Computed values

With r2SCAN+rVV10, we obtain for the reaction HfCl4 → HfCl3* + Cl* (dissociative adsorption) on uncovered InP(110) surface (1.47 nm² cell) a TS distance between the Hf and P atoms that become bonded of 2.49 Å, a TS distance between the Cl and In atoms that become bonded of 2.41 Å, a TS bond length of the Hf–Cl bond that is cleaved of 3.67 Å and a lower bound on ν_imag at the transition state of 61 cm⁻¹.
With GGA-PBEsol, we obtain for a homoepitaxial Cu adatom at a close-packed step of Cu(100), In solute atoms sitting in every other site of the step edge (remark: the same calculation in r2SCAN+rVV10 missed its lab check on metal adatoms; the adatom is metastable, as it's lower once it enters or rearranges the surface; the added element's arrangement is assumed) an adatom adsorption energy at the lower step edge, referenced to the isolated atom (negative if bound) of -3.848 eV.